With PBEsol, at the ground state's structure, we obtain for KGdO₂ (R3̄m, #166) an estimated depth of Ce³⁺'s 5d level below the conduction band of 0.37 eV.

With DFT-r2SCAN, we obtain for Si₄O₇ (C2/c, #15) a formation energy of -2.75 eV/atom.

Calculations on the (001) surface of RbKPdTeO5 (Pmmn) with DFT-r2SCAN yield a semilocal ionisation energy of 2.05 eV and a semilocal electron affinity of 0.19 eV.

With PBE0, we obtain for Si2AsPCl2 (P21) a calculated least direct gap of 3.85 eV, a density of 2.40 g/cm³ and an energy above competing phases of 50 meV/atom.